Computed values

Calculations on AgInSe2O8 [C2/m, no. 12] with r²SCAN yield a net magnetization of 0.00 μB per atom. Calculations on Pb2TeSe [R-3m, no. 166] with r2SCAN+rVV10 yield a net magnetization of 0.00 μB per atom. With r²SCAN, we obtain for Ir5Rh3 [P4/mmm, no. 123] a net magnetization of 0.00 μB per atom. Calculations on CdBaPF [P4/nmm, no. 129] with r2SCAN+rVV10 yield a net magnetization of 0.00 μB per atom. With r2SCAN+rVV10, we obtain for Ca2O2F2 [C2/m, no. 12] a net magnetization of 0.00 μB per atom. With r²SCAN, we obtain for Zn3Ni4Fe [P4/mmm, no. 123] (remark: the magnetic order is undecided) a net magnetization of 0.00 μB per atom. Calculations on PdSe2O5 [C2/c, no. 15] with r2SCAN+rVV10 yield a net magnetization of 0.00 μB per atom. Calculations on InB3O6 [C2, no. 5] with r²SCAN yield a net magnetization of 0.00 μB per atom. Calculations on C49 TiSi2 [Cmcm] with r²SCAN yield a net magnetization of 0.00 μB per atom. Calculations on Sc4C2S [Cmcm, no. 63] with r²SCAN yield a net magnetization of 0.00 μB per atom. Calculations on Cd2HgO3 [C2/m, no. 12] with r²SCAN yield a net magnetization of 0.00 μB per atom. Calculations on WTi2Si6 [C222, no. 21] with PBEsol yield a net magnetization of 0.00 μB per atom. With r2SCAN+rVV10, we obtain for chalcopyrite-ordered Ga2SbAs a net magnetization of 0.00 μB per atom. With r²SCAN, we obtain for Zn2GeS4 [I-4, no. 82] a net magnetization of 0.00 μB per atom. Calculations on Zr2Ag3 [P4/nmm] with r²SCAN yield a net magnetization of 0.00 μB per atom. Calculations on Cd3Te2S [Cc, no. 9] with r²SCAN yield a net magnetization of 0.00 μB per atom.